1. UPd5Al2 (space group I4/mmm, No. 139): r²SCAN (remark: metallic, and in good metals electrons carry most of the heat) electronic contribution to the thermal conductivity (WF law, PBEsol, 300 K) 37 W m⁻¹ K⁻¹, K/μ 2.85, v_l 4.53 km s⁻¹, sound velocity v_T (shear mode) 2.21 km s⁻¹, mean sound velocity v_m 2.49 km s⁻¹, θ_D 293 K, amorphous limit of the lattice thermal conductivity 0.78 W m⁻¹ K⁻¹
2. InTi4N3 (space group P63/mmc): r²SCAN (remark: metallic, and in good metals electrons carry most of the heat) Wiedemann–Franz estimate of κ_e at T = 300 K 11 W m⁻¹ K⁻¹, K/μ 1.42, v_l 8.03 km s⁻¹, sound velocity v_T (shear mode) 4.84 km s⁻¹, mean sound velocity v_m 5.35 km s⁻¹, θ_D 700 K, amorphous limit of the lattice thermal conductivity 1.9 W m⁻¹ K⁻¹
3. CoGa3 (space group P42/mnm, No. 136): r²SCAN (remark: metallic, and in good metals electrons carry most of the heat) Wiedemann–Franz estimate of κ_e at T = 300 K 10 W m⁻¹ K⁻¹, K/μ 1.61, v_l 5.34 km s⁻¹, sound velocity v_T (shear mode) 3.11 km s⁻¹, mean sound velocity v_m 3.45 km s⁻¹, θ_D 414 K, amorphous limit of the lattice thermal conductivity 1.0 W m⁻¹ K⁻¹
4. ScSbSe (space group P4/nmm, No. 129): r²SCAN (remark: metallic, and in good metals electrons carry most of the heat) Wiedemann–Franz estimate of κ_e at T = 300 K 45 W m⁻¹ K⁻¹, K/μ 1.50, v_l 4.51 km s⁻¹, sound velocity v_T (shear mode) 2.68 km s⁻¹, mean sound velocity v_m 2.97 km s⁻¹, θ_D 305 K, amorphous limit of the lattice thermal conductivity 0.65 W m⁻¹ K⁻¹
5. Ti4AsN2S (space group P-6m2): r²SCAN (remark: metallic, and in good metals electrons carry most of the heat) Wiedemann–Franz estimate of κ_e at T = 300 K 31 W m⁻¹ K⁻¹, K/μ 1.49, v_l 8.18 km s⁻¹, sound velocity v_T (shear mode) 4.87 km s⁻¹, mean sound velocity v_m 5.39 km s⁻¹, θ_D 692 K, amorphous limit of the lattice thermal conductivity 1.9 W m⁻¹ K⁻¹
6. Cu3Ag (space group P4/nmm): r²SCAN (remark: metallic, and in good metals electrons carry most of the heat) Wiedemann–Franz estimate of κ_e at T = 300 K 290 W m⁻¹ K⁻¹, K/μ 4.16, v_l 4.40 km s⁻¹, sound velocity v_T (shear mode) 1.88 km s⁻¹, mean sound velocity v_m 2.12 km s⁻¹, θ_D 269 K, amorphous limit of the lattice thermal conductivity 0.82 W m⁻¹ K⁻¹
7. Ti3Ni4Zn (space group R-3m): r²SCAN (remark: metallic, and in good metals electrons carry most of the heat) Wiedemann–Franz estimate of κ_e at T = 300 K 7.2 W m⁻¹ K⁻¹, K/μ 3.14, v_l 5.84 km s⁻¹, sound velocity v_T (shear mode) 2.76 km s⁻¹, mean sound velocity v_m 3.11 km s⁻¹, θ_D 394 K, amorphous limit of the lattice thermal conductivity 1.1 W m⁻¹ K⁻¹
8. SrAgSn (space group Imm2, No. 44): r²SCAN (remark: metallic, and in good metals electrons carry most of the heat) Wiedemann–Franz estimate of κ_e at T = 300 K 16 W m⁻¹ K⁻¹, K/μ 1.63, v_l 3.65 km s⁻¹, sound velocity v_T (shear mode) 2.12 km s⁻¹, mean sound velocity v_m 2.35 km s⁻¹, θ_D 232 K, amorphous limit of the lattice thermal conductivity 0.48 W m⁻¹ K⁻¹